{"compound": "amorphous InGaZnO₄ cooled from the melt at 270 K/ps", "system": "O atom (bonded to 2 In and 1 Ga; 3.77 Å from the defect) at an O vacancy (charge 0; the missing O was bonded to 1 In and 2 Zn; nearest metals Zn at 1.7 Å, Zn at 1.7 Å, In at 2.5 Å, Ga at 3.6 Å and Zn at 3.6 Å)", "method": "LAK on r2SCAN geometries", "remark": "such values missed their lab check; a learned potential made the glass", "¹⁷O quadrupole coupling C_Q (eQV_zz/h) [MHz]": 4.01}
{"compound": "Ga-doped monoclinic ZrO₂ (P21/c) with Ga on 12.5% of cation sites and charge-compensating vacancies on 3.12% of O sites", "system": "clamped to the polar phase's (111) plane at -2% biaxial strain, in its own lowest orientation, one quasi-random Zr28Ga4O62 cell", "method": "r2SCAN+rVV10", "remark": "not checked against measurements; the monoclinic phase is strongly distorted", "calculated electronic band gap (counting any defect levels) [eV]": 4.1}
{"compound": "amorphous In-Ga-Zn oxide (In:Ga:Zn = 1:4:1)", "system": "In atom (bonded to 5 O at 2.03 to 2.27 Å) (the lower in coupling of 2 such), defect-free, quenched sample 2", "method": "HSE06 on r2SCAN geometries", "remark": "such values missed their lab check, which had only other elements; a learned potential made the glass", "¹¹⁵In NQCC (C_Q) [MHz]": -313}
{"compound": "amorphous Ga-Zn-O with Ga:Zn = 1:2", "system": "Zn atom (neighbours O at 1.90, 1.97, 2.03 and 2.08 Å; nearest metal Zn at 2.99 Å; 3.94 Å from the defect) at interstitial H (charge 0; as H on metal; nearest metals Zn at 1.7 Å, Zn at 1.8 Å, Zn at 1.9 Å, Zn at 2.8 Å and Zn at 3.5 Å)", "method": "LAK on r2SCAN geometries", "remark": "a learned potential made the glass; the structure isn't a minimum in HSE06; the isotropic part lacks core polarization; this form is never the stable one in HSE06", "a_iso(⁶⁷Zn) [MHz]": -8.2, "smallest-magnitude principal value of the ⁶⁷Zn hyperfine tensor [MHz]": -4.7, "principal ⁶⁷Zn HFCC (middle in magnitude) [MHz]": -9.5, "largest-magnitude principal value of the ⁶⁷Zn hyperfine tensor [MHz]": -10.2}
{"compound": "α-cristobalite SiO₂(101) surface with 4.9 single silanol groups per nm²", "system": "band of the O-H stretch of hydrogen-bonded OH bonded to Si (the higher in wavenumber of 2 such; one mode per cell) at the reacting site after the step O-SiH3* + H2O → O-SiH2(OH)* + H2 (earlier: SiH3(NiPr2) binds at O-H and loses NiPr2 as HNiPr2), 1.6 nm² cell", "method": "GGA-PBEsol", "remark": "not checked against measurements; the product may have lower forms; rough, from few k-points", "sum of the two in-plane components of the infrared intensity per cell [km/mol]": 620}
{"compound": "reaction of Pt(CH₃)₂(CO)₂ with SiH₄ to form Pt(SiH₃)(CH₃)(CO)₂ and CH₄ in the gas phase", "method": "r2SCAN-D4//ωB97X-D3(BJ)", "remark": "not checked against measurements", "enthalpy of reaction at 298 K [kJ/mol]": -85.7}
{"compound": "thermal ALD process for Al₃Ta with TaBr₅ as the first precursor and Al(C₂H₅)₃ as the second reactant on Al-terminated Al₃Ta(110)", "system": "doses: 10 Pa for 2 s then 100 Pa for 10 s, with 5 s purges", "method": "a mean-field microkinetic model on rev-vdW-DF2 (worse than guessing on published processes)", "remark": "this model missed its lab check; saturation is unsure, as dense layers rebuild the surface; by-products leave only because the model's crowding weakens their binding; growth; the amount may depend on the film's assumed reach; the co-reactant alone keeps depositing its own metal; the outcome rests on a by-product's vapour pressure, which is very unsure", "net GPC (Al, 200 °C) [atoms/nm²]": 4.3, "net GPC (Ta, 200 °C) [atoms/nm²]": 1.1}
{"compound": "half-monolayer (2×1) phase of O in triply coordinated sites on Mo(110)", "system": "reacted HF (split into F (on Mo) and H (on Mo)), coverage 0.89 per nm²", "method": "r2SCAN on r2SCAN+rVV10 geometries", "remark": "other products may be lower", "work function after adsorption [eV]": 5.26}
{"compound": "face-centered cubic Au", "system": "copper-vacancy complex, in the lowest form on its migration path", "method": "GGA-PBEsol", "remark": "a rival form or path lies close; this method missed its lab check", "minimum principal component of the elastic dipole tensor (positive = expansive) [eV]": -12.6, "intermediate eigenvalue of the elastic dipole tensor (positive for lattice expansion) [eV]": -12.5, "maximum eigenvalue of the elastic dipole tensor P_ij (positive = expansive) [eV]": -12.5}
{"compound": "gas-phase reaction Si(CH3)2(N(CH3)2)2 + SiF(OH)(OSiH3)2 → Si(CH3)2(N(CH3)2)(OSiF(OSiH3)2) + HN(CH3)2", "system": "second reactant: a molecular model of a silanol beside a fluoride; surface modeled: silica", "method": "PW6B95-D3(BJ)//ωB97X-D3(BJ)", "remark": "not checked against measurements; part of the path wasn't followed, so the barrier may be higher", "298 K activation enthalpy for the singlet channel measured from the separated-reactant asymptote [kJ/mol]": 12.6}
{"compound": "gas-phase reaction GeCl3(hmds) → GeCl3 + hmds", "system": "hmds: bis(trimethylsilyl)amido", "method": "CCSD(T)//PBE0-D3(BJ)", "remark": "not checked against measurements", "bond dissociation enthalpy, ΔH_298 [kJ/mol]": 383.9}
{"compound": "one Y atom on free-standing pristine monolayer 1T-PtS2", "method": "HSE06+rVV10 on r2SCAN+rVV10 geometries", "remark": "not checked against measurements", "activation energy for penetration of the sheet from its lowest-energy site [eV]": 3.10}
{"compound": "β-Si3N4(0001) with 6.0 NH2 and 6.0 NH per nm²", "system": "band of the bend of NH bonded to Hf and Si (one mode per cell) at the reacting site after the step N-H* + HfCp(NMe2)3 → N-Hf(C5H5)(NMe2)2* + HNMe2, 1.5 nm² cell", "method": "GGA-PBEsol", "remark": "not checked against measurements; the product may have lower forms", "I_IR per cell (E ⊥ surface) [km/mol]": 72}
{"compound": "OsO₄ + CH₄ → OsO₂(CH₃O)(OH) (addition, gas phase)", "method": "transition-state theory with Eckart tunneling on CCSD(T)//ωB97X-D3(BJ)", "remark": "not checked against measurements; may be far slower at low pressure; its basis overbinds saddles with such heavy atoms, so the barrier is probably too low", "log₁₀ of the rate coefficient in cm³ molecule⁻¹ s⁻¹ at 100 °C in the high-pressure limit": -36.7, "log₁₀ of the rate coefficient in cm³ molecule⁻¹ s⁻¹ at 200 °C in the high-pressure limit": -31.6, "log₁₀ of the rate coefficient in cm³ molecule⁻¹ s⁻¹ at 300 °C in the high-pressure limit": -28.2, "log₁₀ of the rate coefficient in cm³ molecule⁻¹ s⁻¹ at 400 °C in the high-pressure limit": -25.7}
{"compound": "Pca2_1 HfO₂ (100) slab in vacuum (6 cation layers)", "system": "polar axis c, with 2 HF taken up on each face per 25 Å² cell", "method": "HSE06 on r2SCAN+rVV10 geometries", "remark": "this method missed its lab check; sensitive to the arrangement of H; the k-mesh can miss a band edge", "average bulk-referenced IP of the two surfaces [eV]": 8.40}
{"compound": "Sc₂RuIn", "space_group": "P4/mmm, tetragonal", "system": "averaged over orientations, single crystal with fully diffuse surfaces", "method": "PBEsol + a Boltzmann size-effect model", "remark": "not checked against measurements; its bulk resistivity comes from a calculation that missed its lab check", "295 K resistivity of a square nanowire, 5 nm × 5 nm cross-section [μΩ-cm]": 54.4, "295 K resistivity of a square nanowire, 10 nm × 10 nm cross-section [μΩ-cm]": 34.1, "295 K resistivity of a square nanowire, 20 nm × 20 nm cross-section [μΩ-cm]": 23.9, "295 K resistivity of a square nanowire, 50 nm × 50 nm cross-section [μΩ-cm]": 18.0}
{"compound": "SrTiO₃ perovskite with 1 Ca on Ti sites and 1 oxygen vacancy per 8 f.u.", "system": "lowest arrangement found, stress-free, space group P1, pseudocubic axes a ≤ b ≤ c, single domain at 0 K and fixed strain", "method": "LDA", "remark": "the same calculation in r2SCAN+rVV10 missed its lab check; a very soft mode makes the permittivity uncertain along one axis; the cell is polar, so this may be a frozen ferroelectric's response; omits the quantum motion that keeps real SrTiO3 non-polar", "average total (electronic + ionic) dielectric constant": 98.5, "zero-frequency relative permittivity along a": 58.6, "zero-frequency dielectric constant for E ∥ b": 133, "static dielectric tensor component ε_cc": 104}
{"compound": "gas-phase dissociative electron attachment e⁻ + InH2(NHMe) → InH2 + NHMe⁻", "method": "B2GP-PLYP-D3(BJ)//ωB97X-D3(BJ)", "remark": "not checked against measurements", "thermochemical reaction threshold ΔE(0 K) [eV]": 2.64}
{"compound": "gaseous SiMe2(NHSiMe3)⁺", "system": "singlet, cation of: dimethyl(trimethylsilylamido)silicon", "method": "ωB97X-D3(BJ)", "Hirshfeld atomic charge of central Si [e]": 0.66, "net Hirshfeld charge of each methyl (CH3) ligand [e]": 0.08, "Hirshfeld charge on the trimethylsilylamido ligand [e]": 0.18}
{"compound": "Y in place of Zr paired with a vacancy of O at the 180° domain wall on (010) in polar orthorhombic (Pca21) ZrO2", "system": "with the tetragonal pattern reversed and the polar layers in register, which is locally Pbca, charge +1, defect at (0, 0, 0) and (-0.25, -0.25, -0.25) of the non-polar parent's cell, 3-fold O site, one defect per 54 Å² of wall, wall moving with oxygen crossing the cation plane", "method": "PBEsol on r2SCAN+rVV10 geometries", "remark": "not checked against measurements; a lower path may be missing; a well on the path isn't counted; uncorrected for its images' field, which can attract the wall", "overall barrier to wall passage through the defect, lower-barrier direction [eV]": 0.743, "overall energy barrier for the domain wall to pass the defect, harder direction [eV]": 1.361}
{"compound": "unpassivated silicon (100) in the p(2×2) tilted-dimer structure", "system": "O atom (bonded to C, and to Si of the surface; O-C 1.31 Å, O-surface Si 1.83 Å) of intact adsorbed Mo(CO)6, coverage 0.85 per nm²", "method": "PBEsol ΔSCF on r2SCAN+rVV10 geometries", "remark": "not checked against measurements; at best metastable, as a reacted form is lower; less sure, as electrons probably drifted into a level that the hole pulls down", "core-level O 1s binding-energy shift (relative to O bonded to C in gaseous hexacarbonylmolybdenum) [eV]": -2.52}
{"compound": "SH⁻ formation by electron attachment to gas-phase H₂S with loss of a neutral hydrogen atom", "method": "CCSD(T)//ωB97X-D3(BJ)", "remark": "not checked against measurements", "thermochemical reaction threshold ΔE(0 K) [eV]": 1.59}
{"compound": "amorphous In-Ga-O with In:Ga = 1:1", "system": "O atom (neighbours Ga at 1.84 Å (which has 4 O), Ga at 1.90 Å (5 O), In at 2.19 Å (4 O); 3.21 Å from the defect) at an O vacancy holding one H (charge 0; as H on metal; the missing O was bonded to 3 In; nearest metals In at 1.9 Å, In at 2.1 Å, Ga at 3.2 Å, In at 3.3 Å and In at 3.5 Å)", "method": "r²SCAN", "remark": "not checked against measurements; a learned potential made the glass; it may ionize in a larger cell; this form is never the stable one in HSE06", "isotropic ¹⁷O hyperfine constant a_iso [MHz]": -103, "¹⁷O hyperfine principal value (smallest in magnitude) [MHz]": -90.0, "principal ¹⁷O hyperfine coupling constant of intermediate magnitude [MHz]": -90.0, "¹⁷O HFC tensor principal value of greatest magnitude [MHz]": -128}
{"compound": "metathesis reaction SnCl₄ + Al(CH₃)₃ → Sn(CH₃)Cl₃ + Al(CH₃)₂Cl in the gas phase", "method": "transition-state theory with Eckart tunneling on r2SCAN-D4//ωB97X-D3(BJ)", "remark": "not checked against measurements; overstated, as the saddle lies below the reactants", "log₁₀ of the rate coefficient in cm³ molecule⁻¹ s⁻¹ at 100 °C in the high-pressure limit": -14.1, "log₁₀ of the rate coefficient in cm³ molecule⁻¹ s⁻¹ at 200 °C in the high-pressure limit": -14.2, "log₁₀ of the rate coefficient in cm³ molecule⁻¹ s⁻¹ at 300 °C in the high-pressure limit": -14.3, "log₁₀ of the rate coefficient in cm³ molecule⁻¹ s⁻¹ at 400 °C in the high-pressure limit": -14.2}
{"compound": "the gas-phase dissociation MoCl3Br2 → MoCl3Br + Br", "method": "r2SCAN-D4//ωB97X-D3(BJ)", "remark": "not checked against measurements", "bond cleavage energy at 0 K [eV]": 1.47}
{"compound": "α-GaN", "system": "hydrogen in an interstitial position adjacent to phosphorus on the nitrogen site, charge 0, spin 1/2, about Cs symmetry, nucleus: H with 1 P at 1.69 Å, part of the defect and with the most spin", "method": "r2SCAN on HSE06 geometries", "remark": "this charge is never the stable one", "¹H isotropic hyperfine coupling constant [MHz]": 723, "electron–nuclear dipolar coupling A_dip of ¹H (A∥ = A_iso + 2A_dip) [MHz]": 2.38, "net spin within the atom's Voronoi cell [electrons]": 0.354}
{"compound": "(NH₂ + H)/AlN(101̄0) (one Al-NH₂ bond per top Al, one N-H bond per top N)", "system": "surface N atom (bonded to 2 H and Al, and to Si of the adsorbate; 0.1 Å above the adsorbate-free surface's top heavy atom) beside the adsorbed product of the step N-H* + SiH2Cl2 → N-SiH2Cl* + HCl, coverage 1.08 per nm²", "method": "r2SCAN ΔSCF on r2SCAN+rVV10 geometries", "remark": "its lab check passed, but had no case like this; the product may have lower forms", "E_B(N 1s) (adsorbate-free surface E_vac = 0, calibrated to one experimental line) [eV]": 403.32, "N 1s core-level shift with respect to the substrate line [eV]": 2.46, "initial-state contribution to the N 1s core-level shift relative to the substrate peak [eV]": 1.39, "final-state contribution to the N 1s core-level shift relative to the substrate peak [eV]": 1.07}
{"compound": "ZnO (P63mc) with In on 6.25% of the Zn sites (2.6×10²¹ cm⁻³)", "system": "periodic array of neutral dopants, at the undoped r2SCAN lattice, no spin-orbit coupling", "method": "r²SCAN", "remark": "not checked against measurements", "Fermi level relative to the conduction band minimum in the rigid-band model of the undoped host with the same number of electrons [eV]": 1.769, "DOS at the Fermi level in the rigid-band approximation (undoped host, same electron density) [per eV per cm³]": 3.3e+21}
{"compound": "amorphous In-Ga-Zn oxide (In:Ga:Zn = 5:1:6)", "system": "O atom (bonded to 3 In and 1 Zn at 2.12 to 2.19 Å), defect-free, quenched sample 2", "method": "HSE06 on r2SCAN geometries", "remark": "such values missed their lab check; a learned potential made the glass; the sign means little, as η is near 1", "¹⁷O quadrupole coupling C_Q (eQV_zz/h) [MHz]": -3.64}
{"compound": "pair of neutral V atoms in vacuum", "system": "lowest electronic state found, spin-unrestricted", "method": "scalar-relativistic r2SCAN", "expectation value of S² at a separation of 1.1 Å": 0.00, "expectation value of S² at a separation of 1.2 Å": 0.00, "expectation value of S² at a separation of 1.3 Å": 2.00, "expectation value of S² at a separation of 1.4 Å": 2.00, "expectation value of S² at a separation of 1.5 Å": 2.00, "expectation value of S² at a separation of 1.6 Å": 2.26}
{"compound": "Ir", "space_group": "Fm3̄m, cubic", "system": "under a constant hydrostatic pressure of 8 GPa, in shear on (111) along [11-2], other stresses relaxed, stress and strain counted from the hydrostatic state", "method": "r²SCAN", "remark": "past the first instability in r2SCAN", "shortest Ir–Ir bond length at peak stress among bonds present in the unstrained crystal [Å]": 2.66, "maximum Ir-Ir distance at maximum stress among pairs that are neighbors at zero strain [Å]": 2.93}
{"compound": "gas-phase reaction GaHI2 → GaI2 + H", "method": "a collision-limit estimate on ωB97M-V//PBE0-D3(BJ)", "remark": "not checked against measurements", "log10(k∞,max/s⁻¹) at 200 °C": -16.4, "log10(k∞,max/s⁻¹) at 300 °C": -10.6, "log10(k∞,max/s⁻¹) at 400 °C": -6.6}